Calculated properties

1. As on S's site in free-standing monolayer 2H-MoS2: rev-vdW-DF2 (remark: not checked against measurements) formation energy in the 0 charge state from solid As and α-S 2.16 eV